First-principles data

TaNbPt2 [C2/m] (+1.6% biaxial strain in the (001) plane) was studied in LDA, where its theoretical VBM–CBM gap equals 0.00 eV.
ZnSe (+3% [001] uniaxial strain) was studied in GW (G0W0@HSE06), where its theoretical VBM–CBM gap equals 2.82 eV. In the lab, unstrained ZnSe (zincblende, F-43m) shows a band gap of 2.7 eV (298 K).
LiNbO3-type SnZnO$_3$ [No. 161] was studied in AK13, where its theoretical VBM–CBM gap equals 2.25 eV. When it is measured, the band gap is 3.4 eV.
In4AlN5 [Imm2] was studied in HISS, where its theoretical VBM–CBM gap equals 1.74 eV.
orthorhombic Al$_5$PAs$_3$Sb [No. 44] was studied in HSE, where its theoretical VBM–CBM gap equals 1.74 eV.
orthorhombic Sn$_2$AgNi$_2$Pd [No. 65] was studied in HSE12s, where its theoretical VBM–CBM gap equals 0.00 eV.
orthorhombic InCdNO [No. 26] (at the lattice parameters of ZnInNO) was studied in TASK (remark: doubtful: so small a gap may close between the k-points), where its theoretical VBM–CBM gap equals 0.09 eV.
Within r2SCAN+D4, rhombohedral Zn$_4$CdSe$_2$Te$_3$ [No. 160] (+1% [1$\bar{1}$00] uniaxial strain) is found to have a theoretical VBM–CBM gap of 0.67 eV.
cubic Si$_4$C$_3$Ge [No. 215] (biaxially strained by +0.5% in the (001) plane) was studied in r²SCAN, where its theoretical VBM–CBM gap equals 0.00 eV.
Within HISS, RbIBr2 [P63/mmc] is found to have a theoretical VBM–CBM gap of 3.58 eV.
Within HSE, rhombohedral In$_2$ScYN$_4$ [No. 160] (-3% [0001] uniaxial strain) is found to have a theoretical VBM–CBM gap of 2.32 eV.
trigonal In$_8$P$_7$As [No. 156] was studied in HSEsol, where its theoretical VBM–CBM gap equals 1.04 eV.
Within PBEsol+DMFT, rhombohedral PtCuF$_6$ [No. 148] is found to have a theoretical VBM–CBM gap of 2.52 eV.
Within HSE, rhombohedral Ge$_2$Si$_3$ [No. 166] is found to have a theoretical VBM–CBM gap of 1.08 eV.
Within N12-SX, ST12 Ge (biaxially strained by +3% in the (001) plane) is found to have a theoretical VBM–CBM gap of 0.56 eV.
Within LDA, InAl2NAs2 [Imm2] (-2.25% biaxial strain in the (100) plane) is found to have a theoretical VBM–CBM gap of 0.30 eV.